DFT results

When LaCuGe (P-6m2) is calculated with PBEsol, the volume is 21.3 Å³/atom.
When Nb5W (Cmmm) is calculated with r²SCAN, the density is 10.21 g/cm³, the mean distance to the nearest neighbour is 2.811 Å, the lattice constant a is 4.646 Å, the lattice constant b is 13.90 Å, the lattice constant c is 3.266 Å and the mean distance from the W site to its 8 nearest neighbours is 2.815 Å.
We ran PBEsol on NiCuO6 (R-3) (on the lattice of NiCuF6) and found that its density of states within about 0.2 eV of the Fermi level is 1.260 states/eV per atom.
When SnSTe (P2/m) is calculated with HSE06 (remark: doubtful: it includes the strain energy of another functional's geometry), the formation energy is -0.22 eV/atom.